First-principles data

compound & space group & system & method & remark & mean electron effective mass [m_e] & measured \\
\hline
Na2TaNbO6 & P4/mmm & -4.5% uniaxial strain along [100], other dimensions held & GGA-PBEsol & doubtful & 0.38 & - \\
CdMg3S3Te & P3m1 & +1% biaxial strain in the (0001) plane & r²SCAN & - & 0.24 & - \\
CdSnO2 & P4mm & at a pressure of 1 GPa & rev-vdW-DF2 & - & 0.36 & - \\
Ba3Ti2ZrO9 & Amm2 & - & GGA-PBE & - & 0.82 & - \\
Li3PS4 (lithium thiophosphate) & I-42m & -0.75% (110) biaxial strain & GLLB-SC & - & 1.33 & - \\
ordered W0.5Mo0.5S2 & P-6m2 & uniaxially strained by +1% along [11-20] & optB88-vdW & - & 0.72 & - \\
CaCd2P2 & P-3m1 & -2% (0001) biaxial strain & PBE+D3 & - & 0.11 & - \\
ScIn2BN4 & P3m1 & - & GGA-PBE & - & 0.20 & - \\
ordered Sn0.125Ge0.875Se & Cm & +2.4% biaxial (001) strain at constant perpendicular cell length & GLLB-SC & doubtful: the k-points may have missed a band edge, or a crossing of bands & 0.60 & - \\
Al2GeSiO7 & Cm & - & GGA-PBE & - & 0.45 & - \\
LaCaAlTiO6 & F-43m & - & GGA-PBE & - & 1.04 & - \\
ordered BaTi0.5Zr0.5O3 & P4/mmm & uniaxially strained by -2% along [100] & r²SCAN & - & 0.65 & - \\
SnHf5N8 & R-3m & -2% (0001) biaxial strain & GGA-PBE & - & 0.31 & - \\
ordered Ba0.5Ca0.5ZrO3 & P4/mmm & at a pressure of 3 GPa & GGA-PBE & - & 0.50 & - \\
BaAl2HfO6 & P4/mmm & at a pressure of 20 GPa & GGA-PBEsol & - & 0.49 & - \\
orthorhombic strontium stannate & Pnma & - & PBE+D3 & - & 0.43 & - \\
ordered Sn0.25Ge0.75S0.5Se0.5 & Pm & - & DFT-LDA & - & 0.34 & - \\
BP (boron phosphide) & P-6m2 & -1% (0001) biaxial strain & DFT-LDA & - & 0.29 & unstrained BP (zincblende, F-43m): electron mass = 0.67 m_e (300 K) \\
FeGa3 (iron trigallide) & P4_2/mnm & +1.5% (001) biaxial strain & GGA-PBE & - & 1.15 & - \\
BiAlO3 & R3m & uniaxially strained by -0.75% along [11-20] & PW91 & - & 0.31 & - \\
CdI2 (cadmium iodide) & - & ultrathin sheet, in-plane strain: +3%, biaxial & GGA-PBEsol & - & 0.48 & - \\
Na2GeO3 (sodium germanate) & Cmc2_1 & at a pressure of 5 GPa & r²SCAN & - & 0.44 & - \\
cubic lead hafnate & Pm-3m & - & GGA-PBEsol & - & 0.27 & - \\
HfSnO4 & P2/c & -2.4% (010) biaxial strain & GGA-PBE & - & 0.46 & - \\